Mo₂V₃Zr₂ (No. 166)
functional: MACE-MPA-0 (machine-learned potential)
remark: doubtful: it relaxed to a cell whose proportions differ from the given one's by over 8%
lowest optical phonon at the zone centre (negative if imaginary): 96.09 cm⁻¹

MnPt (No. 123), (100) plane strained biaxially by +3%, remaining dimensions unchanged
functional: DFT-r2SCAN
net moment: 0.00 μB/atom

Fe₂NiPtSn₄Ta₄ (No. 82)
functional: DFT-r2SCAN
volume: 18.2 Å³/atom

Ag₂GaInO₄ (No. 162)
functional: DFT-PBEsol
volume: 13.2 Å³/atom